| compound | space group | theory | remark | E<sub>f</sub> [eV/atom] |
|---|---|---|---|---|
| 3R β-CuCNS | R3m | hybrid DFT (HSE06) | doubtful: it includes the strain energy of another functional's geometry | 0.10 |
| CN<sub>3</sub>Ti<sub>2</sub>Zr<sub>2</sub> | No. 166 | DFT (PBEsol) | - | -1.65 |
| CsNaSeTe | No. 156 | PET-OMat-S (machine-learned potential) | - | -0.81 |
| YLu5Ru4Ni2 | I4/mmm | PET-OMat-S (machine-learned potential) | - | -0.46 |
| MgZnSe2 | Pmc21 | PET-OMAD-S (machine-learned potential) | - | -0.93 |
| Au<sub>2</sub>BiSn | No. 156 | r²SCAN+D3(BJ) | doubtful: it includes the strain energy of another functional's geometry | -0.07 |
| CdCu<sub>2</sub>GeS<sub>3</sub>Se | No. 1 | DFT (PBEsol) | - | -0.39 |
| As<sub>3</sub>Cs<sub>4</sub>In<sub>4</sub>P | No. 1 | DFT (PBEsol) | - | -0.43 |
| Fe<sub>4</sub>IrRhSi<sub>2</sub> | No. 115 | DFT (r2SCAN) | - | -0.39 |
| Pd2AuTl | P42/mmc | PET-OMat-S (machine-learned potential) | - | -0.15 |
| Mn<sub>3</sub>Nb<sub>5</sub> | No. 123 | DFT (PBEsol) | - | -0.09 |
| Cu<sub>3</sub>Ga | No. 225 | MACE-MPA-0 (machine-learned potential) | - | -0.08 |